First-principles data

crystal & system & method & remark & result \\
\hline
the reaction NH3* + Cl* → NH2* + HCl* on Mo(110) precovered with 8.9 Cl per nm² & 1.12 nm² cell & harmonic transition-state theory on r²SCAN+rVV10//rev-vdW-DF2 & the same calculation in rev-vdW-DF2 missed its lab check on clean surfaces' barriers; the barrier may be too high, as the path starts above the reactants' lowest state; the layer rearranges into a higher form than its reference, and a lower one may exist & base-10 logarithm of the per-site reverse rate constant in s⁻¹ at 300 °C and unit coverages 10.3 \\
I2* dissociation into 2 I* on the Al/Ni-terminated NiAl(110) surface & - & harmonic transition-state theory on RPBE//rev-vdW-DF2 & no saddle, as the path falls straight to the products; a reactant or product has no intact minimum & base-10 logarithm of the per-site reverse rate constant in s⁻¹ at 300 °C and unit coverages 5.5 \\
reaction TiBr4* + Al* → TiBr3* + AlBr* on Al-terminated γ-TiAl(110) & - & harmonic transition-state theory on r²SCAN+rVV10//rev-vdW-DF2 & the same calculation in rev-vdW-DF2 missed its lab check on barriers; the energy of spin polarization is rev-vdW-DF2's; the slab's lower magnetic state isn't used & base-10 logarithm of the per-site reverse rate constant in s⁻¹ at 300 °C and unit coverages 5.6 \\
reaction Co(CO)$_{3}$(NO)* + O* → Co(CO)$_{2}$(NO)* + CO$_{2}$* on the Co(0001) surface & - & harmonic transition-state theory on optB88-vdW//rev-vdW-DF2 & the same calculation in rev-vdW-DF2 missed its lab check on barriers; only an estimate, as no saddle converged & base-10 logarithm of the per-site reverse rate constant in s⁻¹ at 300 °C and unit coverages 5.5 \\
Langmuir–Hinshelwood step SiH$_{4}$* + Cl* → SiH$_{3}$* + HCl* on the (111) surface of Rh precovered with 4.0 Cl per nm² & A = 1.01 nm² & harmonic transition-state theory on RPBE//rev-vdW-DF2 & an adsorbed state may be short-lived; the saddle has no imaginary mode on a rigid slab; a lower path, on which other bonds change too, may exist; DFT didn't follow the whole path & base-10 logarithm of the per-site reverse rate constant in s⁻¹ at 300 °C and unit coverages 5.7 \\
Ir(111): cyclo[C(CH$_{3}$)(NCH$_{3}$)N(CH$_{3}$)SiH]* → cyclo[C(CH$_{3}$)(NCH$_{3}$)N(CH$_{3}$)Si]* + H* & - & harmonic transition-state theory on optB88-vdW//rev-vdW-DF2 & the same calculation in rev-vdW-DF2 missed its lab check on barriers & base-10 logarithm of the per-site reverse rate constant in s⁻¹ at 300 °C and unit coverages 3.6 \\
the reaction AlHCl* → AlCl* + H* on Al/Co-terminated CoAl(110) & - & harmonic transition-state theory on optB88-vdW//rev-vdW-DF2 & the same calculation in rev-vdW-DF2 missed its lab check on barriers & base-10 logarithm of the per-site reverse rate constant in s⁻¹ at 300 °C and unit coverages 11.7 \\
dissociation of H from adsorbed SiH$_{3}$OC(CH$_{3}$)(CHC(CH$_{3}$)(O)), leaving SiH$_{2}$OC(CH$_{3}$)(CHC(CH$_{3}$)(O))* with H* also adsorbed, at Cu(111) & - & harmonic transition-state theory on r²SCAN+rVV10//rev-vdW-DF2 & the same calculation in rev-vdW-DF2 missed its lab check on barriers; it probably has a faster way to split & base-10 logarithm of the per-site reverse rate constant in s⁻¹ at 300 °C and unit coverages 7.7; log₁₀ of the surface reaction probability per collision from the gas phase at 300 °C 0.0 \\
HI* + Cl* → HCl* + I* on Ru(0001) predosed to 7.9 Cl per nm² & A = 1.02 nm² & harmonic transition-state theory on optB88-vdW//rev-vdW-DF2 & the same calculation in rev-vdW-DF2 missed its lab check on clean surfaces' barriers; the barrier may be too high, as the path starts above the reactants' lowest state & base-10 logarithm of the per-site reverse rate constant in s⁻¹ at 300 °C and unit coverages -0.9 \\
Ni(CO)$_{4}$* → Ni(CO)$_{3}$* + CO* on Ni/Si-terminated NiSi(111) with 5.2 Si/nm² preadsorbed & A = 1.16 nm² & harmonic transition-state theory on RPBE//rev-vdW-DF2 & the barrier may be far too high, as the top wasn't joined to the reactant; no saddle, as the path falls straight to the products & base-10 logarithm of the per-site reverse rate constant in s⁻¹ at 300 °C and unit coverages -3.5; log₁₀ of the surface reaction probability per collision from the gas phase at 300 °C -19.0 \\
reaction N(CH3)2* + NH3* → HN(CH3)2* + NH2* on Mo/N-terminated β-Mo2N(001) & - & harmonic transition-state theory on optB88-vdW//rev-vdW-DF2 & the same calculation in rev-vdW-DF2 missed its lab check on barriers & base-10 logarithm of the per-site reverse rate constant in s⁻¹ at 300 °C and unit coverages 11.0 \\
*RuO$_{3}$(OH) → *RuO$_{4}$ + *H on RuAl(100) (Al-terminated) & - & harmonic transition-state theory on r²SCAN+rVV10//rev-vdW-DF2 & the same calculation in rev-vdW-DF2 missed its lab check on barriers; the surface itself rearranges & base-10 logarithm of the per-site reverse rate constant in s⁻¹ at 300 °C and unit coverages 5.1 \\
the reaction CNH* → CN* + H* on Si-terminated hexagonal MoSi2(10-11) & - & harmonic transition-state theory on RPBE//rev-vdW-DF2 & the surface itself rearranges & base-10 logarithm of the per-site reverse rate constant in s⁻¹ at 300 °C and unit coverages 0.7 \\
Ta(CH$_{3}$)$_{3}$Cl$_{2}$* + AlH(CH$_{3}$)$_{2}$* -> Ta(CH$_{3}$)$_{3}$Cl* + AlH(CH$_{3}$)$_{2}$Cl* on Al-terminated Al$_{3}$Ta (110) & - & harmonic transition-state theory on optB88-vdW//rev-vdW-DF2 & the same calculation in rev-vdW-DF2 missed its lab check on barriers; DFT didn't follow the whole path & base-10 logarithm of the per-site reverse rate constant in s⁻¹ at 300 °C and unit coverages -4.4 \\
reaction Ti(CH3)Cp2* → Ti(CH3)(Cp)* + (Cp)* on Si-terminated C54-TiSi2(111) & - & harmonic transition-state theory on rev-vdW-DF2 & this method missed its lab check on barriers; the surface itself rearranges; a much lower path may exist; DFT didn't follow the whole path & base-10 logarithm of the per-site reverse rate constant in s⁻¹ at 300 °C and unit coverages 2.6 \\
reaction CH2C* → CH2* + C* on Si-terminated TiSi(210) (axes b < c < a) & - & harmonic transition-state theory on optB88-vdW//rev-vdW-DF2 & the same calculation in rev-vdW-DF2 missed its lab check on barriers; the surface itself rearranges & base-10 logarithm of the per-site reverse rate constant in s⁻¹ at 300 °C and unit coverages 1.4 \\
reaction AlH(Me-amd)* → Al(Me-amd)* + H* on Al/Ir-terminated IrAl(110) & Me-amd: N,N'-dimethylacetamidinate & harmonic transition-state theory on rev-vdW-DF2 & this method missed its lab check on barriers & base-10 logarithm of the per-site reverse rate constant in s⁻¹ at 300 °C and unit coverages 11.3 \\
*SiCl$_{2}$F$_{2}$ → *SiCl$_{2}$F + *F on Mo$_{5}$Si$_{3}$(110) (Si-terminated) & - & harmonic transition-state theory on RPBE//rev-vdW-DF2 & - & base-10 logarithm of the per-site reverse rate constant in s⁻¹ at 300 °C and unit coverages 1.1; log₁₀ of the surface reaction probability per collision from the gas phase at 300 °C -16.4 \\
HF* dissociation to F* and H* on the N/Ti-terminated TiN(100) surface & - & harmonic transition-state theory on optB88-vdW//rev-vdW-DF2 & the same calculation in rev-vdW-DF2 missed its lab check on barriers; no saddle, as the path falls straight to the products; a reactant or product has no intact minimum & base-10 logarithm of the per-site reverse rate constant in s⁻¹ at 300 °C and unit coverages 3.8 \\
Ti(CH$_{3}$NCH$_{2}$)* dissociation to Ti* + CH$_{3}$NCH$_{2}$* over Si/Ti-terminated Ti$_{5}$Si$_{3}$(0001) & - & harmonic transition-state theory on optB88-vdW//rev-vdW-DF2 & the same calculation in rev-vdW-DF2 missed its lab check on barriers; the program warned about an electronic state; its magnetic state may differ from rev-vdW-DF2's & base-10 logarithm of the per-site reverse rate constant in s⁻¹ at 300 °C and unit coverages 10.0 \\
the reaction Al(CH3CH(CH2)CH3)(acac)* → Al(acac)* + CH3CH(CH2)CH3* on Al-terminated θ-CuAl2(001) & acac: acetylacetonate & harmonic transition-state theory on RPBE//rev-vdW-DF2 & the surface itself rearranges & base-10 logarithm of the per-site reverse rate constant in s⁻¹ at 300 °C and unit coverages 11.0 \\
the reaction AlH(CH3)F* → AlH(CH3)* + F* on Al/Rh-terminated RhAl(110) & - & harmonic transition-state theory on rev-vdW-DF2 & this method missed its lab check on barriers; a bond is so stretched that an adsorbate may be little more than its pieces; the saddle has no imaginary mode on a rigid slab & base-10 logarithm of the per-site reverse rate constant in s⁻¹ at 300 °C and unit coverages 10.3 \\
elementary step SiH$_{3}$SiH$_{2}$* + * → SiH$_{3}$* + SiH$_{2}$* on Si-terminated CoSi$_{2}$(111) & - & harmonic transition-state theory on rev-vdW-DF2 & this method missed its lab check on barriers; no saddle was found on the path & base-10 logarithm of the per-site reverse rate constant in s⁻¹ at 300 °C and unit coverages 9.4 \\
the reaction SiIOCH(CH2N(CH3)2)(CH3)* → dmap* + SiI* on Ni-terminated δ-Ni2Si(100) (axes b < a < c) & dmap: 1-dimethylamino-2-propoxide & harmonic transition-state theory on r²SCAN+rVV10//rev-vdW-DF2 & the same calculation in rev-vdW-DF2 missed its lab check on barriers; a bond is so stretched that an adsorbate may be little more than its pieces; further bonds break past the saddle & base-10 logarithm of the per-site reverse rate constant in s⁻¹ at 300 °C and unit coverages 5.5 \\